Computed values

surface step RuCl2(CO)3* + Al* ⟶ RuCl(CO)3* + AlCl* on RuAl(100) terminated by Al; harmonic transition-state theory on rev-vdW-DF2 (remark: this method missed its lab check on barriers); log10(k_rev/s⁻¹) at 300 °C, per site at unit coverages 7.5
(100) surface of LiF, reaction Li* + F* + Hhfac(g) → Li vacancy + Li(hfac)(g) + HF(g) at a top Li atom (originally bonded to 5 F), A = 1.18 nm² per surface cell; RPBE//r²SCAN+rVV10 (remark: r2SCAN+rVV10 missed its lab check on which materials etch); overall reaction energy per removed atom 2.22 eV
PF3 adsorbed on Al/Rh-terminated RhAl(110); detailed balance with unit sticking on rev-vdW-DF2 (remark: this method missed its lab check on binding energies); log10 of the desorption rate constant in s⁻¹ at 200 °C -1.0; log10 of the desorption rate constant in s⁻¹ at 300 °C 2.0; log10 of the desorption rate constant in s⁻¹ at 400 °C 4.1
gas-phase dissociative ionization e⁻ + SnMe(SiH3) → Sn(SiH3) + CH3⁺ + 2 e⁻; r²SCAN-D4//ωB97X-D3(BJ) (remark: not checked against measurements); 0 K thermochemical threshold energy 12.22 eV